First-principles data

According to DFT (r2SCAN), HfSnGeSiO8 in P-1 has a Sn2GeSiO8–Hf2GeSiO8 mixing energy (C2/m endmembers as reference) of 8.609 meV/atom.